Task: estimate the DFT-HSE06 result for InAl2 in R-3m.
Answer: wavenumber of the lowest-lying optical phonon at the Brillouin zone centre (negative if imaginary) 145.2 1/cm

Task: estimate the PET-OMat-S (machine-learned potential) result for rhombohedral Pb$_7$S$_2$Se$_2$Te$_3$ in R-3m.
Answer: volume per atom 31.3 Å³ per atom

Task: estimate the DFT-r2SCAN result for KClF in I4/mmm.
Answer: E$_{form}$ -2.03 eV per atom

Q: What does DFT-PBEsol give for tetragonal HfMnAu$_4$ in P4/mmm (at 4 GPa)?
A: The calculated band gap is 0.00 eV.

Task: estimate the HSEsol result for Fe8Co2AlSn in I4/mmm.
Answer: calculated band gap 0.00 eV

Task: estimate the Stillinger-Weber (force field) result for monoclinic Zn$_2$Cd$_2$Se$_3$Te in Pm.
Answer: volume per atom 26.5 Å³ per atom

Task: estimate the vdW-DF-cx result for IrPtSi2 in Pmc21.
Answer: density of states within about 0.2 eV of the Fermi energy 0.153 states/eV per atom

Q: What does DFT-r2SCAN give for tetragonal HgZnTe$_2$ in P-4m2 (+3% biaxial strain in the (001) plane)?
A: The lattice parameter a is 4.605 Å, the lattice constant c is 6.136 Å, the crystallographic density D$_x$ is 6.651 g/cm^3, the average nearest-neighbor distance is 2.731 Å, the min. Hg–1NN distance is 2.845 Å and the maximum first-shell bond length around mercury is 2.845 Å.